{"compound": "Ga2O3 (amorphous)", "system": "O atom (bonded to 3 Ga; 3.49 Å from the defect) at an O vacancy holding two H (charge 0; as two H on metals; the missing O was bonded to 3 Ga; nearest metals Ga at 1.8 Å, Ga at 1.9 Å, Ga at 2.0 Å, Ga at 2.8 Å and Ga at 3.2 Å)", "method": "HSE06 on r2SCAN geometries", "remark": "such values missed their lab check; a learned potential made the glass", "NQCC C_Q for ¹⁷O [MHz]": 7.51}
{"compound": "polar orthorhombic (Pca21) Hf0.25Zr0.75O2 with Ga on 12.5% of the cation sites and compensating vacancies on 3.12% of the O sites", "system": "stress-free, one quasi-random Zr21Hf7Ga4O62 cell", "method": "r2SCAN+rVV10", "remark": "the polar phase is strongly distorted", "effective coordination number of gallium": 5.1, "average bond length l_av of Ga [angstrom]": 1.958, "effective coordination number of zirconium": 6.4, "average bond length l_av of Zr [angstrom]": 2.131, "effective coordination number of hafnium": 6.3, "average bond length l_av of Hf [angstrom]": 2.112}
{"compound": "first transition state in the aqueous oxidation of the Si-Si bond of Si(OH)F-Si on an edge of a ten-atom cage cut from silicon and capped with H, as on a (100) face (a cluster model of silicon) by H2O2 with NH3", "system": "3 further explicit waters, etchant at 1 mol/L, its parts already together, multistep oxidation; at this point: Si-O forms and H transfer", "method": "B3LYP-D4/C-PCM", "Si–Si(leaving group) distance [angstrom]": 2.356, "magnitude of the imaginary frequency ν‡ [cm-1]": 83, "forming Si–O bond distance [angstrom]": 2.386, "entering group–reaction centre–leaving group angle [degrees]": 82}
{"compound": "Ge-N cleavage by aqueous HF2⁻ etchant on surface-oxidized Ge nitride (surface cluster model GeF3-NHGe(OH)3)", "system": "3 additional explicit H₂O, etchant at 1 mol L⁻¹, associative reaction path", "method": "ωB97M-V/C-PCM//B3LYP-D4", "remark": "this method missed its lab check", "free energy of the fourth TS referenced to the isolated reactants, Ge-F forming, H transferred, T = 25 °C [kJ mol⁻¹]": -26.4, "ΔG for forming the fourth intermediate, an adduct, from the isolated reactants at 25 °C [kJ mol⁻¹]": -88.6, "ΔG‡ of TS5 measured from the separated reactants (2 H transfers, 25 °C) [kJ mol⁻¹]": -67.2, "relative Gibbs energy of intermediate 5 (adduct, 25 °C, separated reactants = 0) [kJ mol⁻¹]": -91.1, "Gibbs energy of the sixth transition state relative to the separated reactants (Ge-N breaks and H transfer, 25 °C) [kJ/mol]": -51.2, "Gibbs free energy of the product complex relative to the separated reactants at 25 °C [kJ mol⁻¹]": -111.7}
{"compound": "reaction AlH3(N(CH3)3)* → AlH3* + N(CH3)3* on Al/Ni-terminated NiAl(110) precovered with 3.7 (Cp) per nm²", "system": "periodic surface cell of 1.64 square nanometres", "method": "harmonic transition-state theory on RPBE//rev-vdW-DF2", "remark": "the layer rearranges into a higher form than its reference, and a lower one may exist; only an estimate, as no saddle converged; may be too fast, as any rise to the separated fragments isn't counted; the reactant is unbound in this method, so this means little", "base-10 logarithm of the forward reaction rate constant in s⁻¹ at 200 °C": 12.2, "base-10 logarithm of the forward reaction rate constant in s⁻¹ at 300 °C": 12.6}
{"compound": "Gd-doped polar orthorhombic HfO2 (Pca2₁) with Gd on 12.5% of cation sites and charge-compensating vacancies on 3.12% of O sites", "system": "(111) film, 0% epitaxial strain, one Hf28Gd4O62 SQS supercell", "method": "r2SCAN+rVV10", "remark": "not checked against measurements", "direction-averaged clamped-strain static permittivity": 22.2, "ε_⊥ (static, normal to the film plane, fixed strain)": 21.6, "⟨ε_∞⟩": 4.62, "static dielectric constant for E ∥ a (long axis), clamped cell": 19.4, "static dielectric tensor component ε_22 at constant strain": 22.6, "static dielectric constant parallel to the polarization axis c at constant strain": 24.6}
{"compound": "heavily doped InP (F-43m) with 1.56% substitution of In by Tl ([Tl] = 3.1×10²⁰ cm⁻³)", "system": "periodically arranged neutral impurities, cell dimensions from r2SCAN+rVV10 for the undoped crystal, no spin-orbit interaction", "method": "TASK on r2SCAN geometries", "remark": "not checked against measurements", "conduction band velocity normalized to the undoped band's at the level one electron per dopant would reach (corrected for the dopant array's band folding)": 1.08, "unfolded conduction-band spectral weight at the Fermi level expected for one electron per dopant [%]": 95, "fraction of conduction-band weight on thallium at the level one electron per dopant would fill to [%]": 8.6, "fraction of the conduction band on the replaced host atom prior to doping, at the filling level for one electron per dopant [%]": 0.9}
{"compound": "hexagonal NbSi2", "space_group": "No. 180", "system": "Pt_Nb center", "method": "RPBE on r2SCAN geometries", "remark": "not checked against measurements", "defect formation energy of dissolved Pt, chemical potentials fixed by bulk Pt and bulk Nb [eV]": 1.68}
{"compound": "a rearranged form of α-cristobalite SiO2(101) with NH2, after adsorbing 1.2 HCl per nm²", "system": "1.63 nm² cell", "method": "r2SCAN+rVV10", "remark": "the surface is metastable, as it has a lower form", "pre-modification mean Bader charge of surface N that becomes bonded to 2 added H [e]": -1.60, "final-state mean Bader charge of surface nitrogen bonded to 2 added H [e]": -1.13}
{"compound": "amorphous In-Ga-Zn oxide (In:Ga:Zn = 2:1:3)", "system": "O atom (neighbours Zn at 1.95 Å (which has 5 O), In at 2.08 Å (5 O), In at 2.10 Å (5 O); 2.4 Å from the defect) at interstitial H (charge -1; as H on metal; nearest metals In at 1.9 Å, In at 2.5 Å, In at 2.5 Å, Zn at 2.5 Å and Ga at 2.7 Å)", "method": "HSE06 on r2SCAN geometries", "remark": "such values missed their lab check; a learned potential made the glass; usually not the lowest form at this charge", "NQCC C_Q for ¹⁷O [MHz]": 3.03, "EFG asymmetry parameter η": 0.79}
{"compound": "substrate-free ZrO2 film 6 cation layers thick, cut parallel to the (010) plane of the non-polar Pbcn crystal", "system": "reference cell for hkl: 5.0 × 5.6 × 5.2 Å, adsorbate loading per face: 1 H2O per 26 Å²", "method": "r2SCAN on r2SCAN+rVV10 geometries", "remark": "the same calculation in r2SCAN+rVV10 missed its lab check; the Pbcn crystal isn't quite a minimum; the bare film is only metastable; it may have no barrier to the lower form; only metastable", "ΔE_ads per H2O vs. the bare slab (exothermic if negative) [eV]": -3.276}
{"compound": "hydroxylated hexagonal La2O3(0001) surface at a coverage of 10.0 OH nm⁻²", "system": "surface O atom (bonded to 2 H and 2 La; donating an H bond to F, donating an H bond to O; 0.2 Å above the adsorbate-free surface's top heavy atom) beside the adsorbed product of the step O-H* + WF6 → O-WF5* + HF, coverage = 0.83/nm2", "method": "r2SCAN+rVV10", "remark": "one of several forms of this termination; the surface is metastable, as it has a lower form; the product may have lower forms", "shortest O–H bond length [angstrom]": 0.99, "longest O–H bond length [angstrom]": 1.00, "shortest O–La bond length [angstrom]": 2.58, "longest O–La bond length [angstrom]": 2.72, "H-bond distance between its own H and the accepting O atom [angstrom]": 1.62, "H-bond distance between its own H and the accepting F atom [angstrom]": 1.58}
{"compound": "the reaction CH3CHCHC* → CH2CHCHC* + H* on Ir(100)", "method": "harmonic transition-state theory on optB88-vdW//rev-vdW-DF2", "remark": "the same calculation in rev-vdW-DF2 missed its lab check on barriers", "base-10 logarithm of the forward reaction rate constant in s⁻¹ at 200 °C": 6.9, "base-10 logarithm of the forward reaction rate constant in s⁻¹ at 300 °C": 7.9, "base-10 logarithm of the forward reaction rate constant in s⁻¹ at 400 °C": 8.6, "log10 of the reverse rate constant in s⁻¹ at 300 °C, per site at unit coverages": 5.8}
{"compound": "interfacial Ti in the Rh(111)/bcc-Ta(110) coincidence-lattice supercell", "system": "area per solute 0.75 nm², surface cell ratio 6:5, relative rotation 19.5°, residual Ta strain -0.4% / -2.4%", "method": "RPBE", "remark": "the same calculation in r2SCAN missed its lab check; an idealized interface, with no sites tried inside the Ta; the conductor would break within itself first", "ΔW_sep per solute atom (Rice-Wang), solute on the Ta fracture surface, negative for embrittlement [eV]": 2.86}
{"compound": "bimolecular gas-phase exchange Ti(CH3)Cl3 + Al(C2H5)3 → Ti(C2H5)(CH3)Cl2 + Al(C2H5)2Cl", "method": "ωB97X-D3(BJ)", "r(Ti–C) for the bond formed in the first product [angstrom]": 2.02, "Mayer bond order of the first product's new titanium–carbon bond": 1.12, "Hirshfeld charge of Ti in the first product [e]": 0.47, "interatomic distance R(Al-Cl) of the newly created bond in the second product [angstrom]": 2.11, "Mayer's bond order for the new aluminum-chlorine bond in the second-listed product": 1.14, "Hirshfeld charge at the Al center of the second product [e]": 0.56}
{"compound": "gas-phase reaction Ru(dmpd)2 + SiH(NH2)3 → RuH(dmpd) + Si(NH2)3(CH(C(CH2)(CH3))2)", "system": "second reactant: a molecular model of a hydride on nitride; surface modeled: silicon nitride; dmpd: 2,4-dimethylpentadienyl", "method": "ωB97X-D3(BJ)", "r(Ru–H) for the bond formed in the first product [angstrom]": 1.64, "Mayer bond order of the first product's new ruthenium–hydrogen bond": 0.88, "Hirshfeld charge of Ru in the first product [e]": 0.33, "interatomic distance R(Si-C) of the newly created bond in the second product [angstrom]": 1.90, "Mayer's bond order for the new silicon-carbon bond in the second-listed product": 0.94, "Hirshfeld charge at the Si center of the second product [e]": 0.45}
{"compound": "amorphous In-Ga oxide (In:Ga = 1:2)", "system": "O atom (bonded to 1 In and 2 Ga; 3.69 Å from the defect) at interstitial H (charge -1; as a hydroxyl; nearest metals In at 2.5 Å, In at 2.5 Å, In at 2.5 Å, Ga at 2.9 Å and Ga at 3.1 Å)", "method": "r2SCAN", "remark": "such values missed their lab check; a learned potential made the glass; metals trap two of the electrons, and in HSE06 such forms are almost never as stable as charge +1; includes a lasting rearrangement of the glass; the sign means little, as η is near 1", "NQCC C_Q for ¹⁷O [MHz]": -3.07, "EFG asymmetry parameter η": 0.91}
{"compound": "amorphous oxide of In and Zn in the atomic ratio 2:1", "system": "O atom (neighbours Zn at 1.93 Å (which has 4 O), Zn at 2.03 Å (4 O), Zn at 2.05 Å (4 O), In at 2.22 Å (6 O)), melt-quench model no. 1, without defects, 1 eV smearing, energy calibration from the experimental ZnO peak position", "method": "r2SCAN with a full core hole", "remark": "such values missed their lab check; a learned potential made the glass", "leading-edge position of the O K-edge XAS at σ_abs = 0.25 Mb [eV]": 532.03, "centre of gravity of the oxygen K-edge X-ray absorption spectrum over 528–548 eV [eV]": 538.43, "location of the 1st of 3 maxima in the O K-edge absorption cross-section [eV]": 534.1, "energy of the 2nd of 3 peaks in the O K-edge XANES [eV]": 540.8, "O K-edge photoabsorption peak location (no. 3 of 3) [eV]": 546.1}
{"compound": "ZnO", "system": "Ga_Zn-Vac_O complex, overall spin moment 0 μB when the defect charge is +3, 1 μB when it is +2, metastable arrangement when it is +2", "method": "HISS", "remark": "one charge is never the lowest (negative U); the pair isn't bound at some charges; such values missed their lab check", "vertical electron photoionization energy of the defect in charge state +2 [eV]": 2.33, "classical (Franck-Condon) emission energy for radiative hole capture at charge +2 [eV]": 1.13}
{"compound": "CuAu-I ordered InGaAs2", "space_group": "P-4m2", "system": "Be on Ga's site next to interstitial H, an ordered alloy, in its lowest form at each charge", "method": "DD-r2SCAN", "remark": "not checked against measurements", "lowest principal value of the force dipole tensor at defect charge q = 0 (positive when it dilates the crystal) [eV]": -1.9, "intermediate eigenvalue of the elastic dipole tensor in charge state 0 (positive for lattice expansion) [eV]": -1.2, "largest principal value of the elastic dipole tensor in charge state 0 (positive for lattice expansion) [eV]": 3.1}
{"compound": "6-fold site of α-AlF3(01-12)", "system": "reaction Al* + 3 F* + SiI4(g) → Al vacancy + AlF2I(g) + SiFI3(g) at a top Al atom (originally bonded to 6 F), in-plane supercell area: 1.92 nm2", "method": "rev-vdW-DF2//r2SCAN+rVV10", "remark": "r2SCAN+rVV10 missed its lab check on which materials etch", "overall reaction energy per removed atom [eV]": 4.66}
{"compound": "non-crystalline In–Ga–Zn oxide with [In]:[Ga]:[Zn] = 2:3:1", "system": "O atom (bonded to 2 In, 1 Ga and 1 Zn; 3.72 Å from the defect) at an O vacancy with one H 5.5 Å away (charge +1; as H on metal; the missing O was bonded to 1 In and 2 Ga; the metals nearest to the vacant site are Ga at 1.8 Å, Ga at 2.1 Å, In at 2.3 Å, Ga at 2.8 Å and Ga at 3.3 Å)", "method": "LAK on r2SCAN geometries", "remark": "such values missed their lab check; a learned potential made the glass; the sign means little, as η is near 1", "NQCC C_Q for ¹⁷O [MHz]": -2.17}
{"compound": "GaN", "system": "F_N-Mn_Ga complex, charge +2, spin 2, about Cs symmetry, nucleus: Ga with 4 N at 1.93 to 1.97 Å, 3.02 Å from the atom with the most spin, mean of 2 alike", "method": "PBEsol on HSE06 geometries", "e²qQ/h for ⁶⁹Ga [MHz]": 9.90, "spin density integrated over the atom's Voronoi cell [electrons]": 0.015}
{"compound": "Ge(100)-(2×1), with one OH and one H on each dimer, and every OH on the same side of the row", "system": "C atom (in C2H5; bonded to 3 H and C) of reacted ZnEt2 (split into C2H6OZn (with OH from the slab, on O) and C2H5 (on Ge)), coverage 0.78 per nm²", "method": "r2SCAN on r2SCAN+rVV10 geometries", "remark": "other products may be lower", "initial-state Bader charge of C (no core hole) [e]": 0.00, "Bader charge of C with the core hole (hole charge included) [e]": -1.13, "screening electrons gained by the adsorbate with the core hole (Bader count, which overstates charge transfer)": 0.26}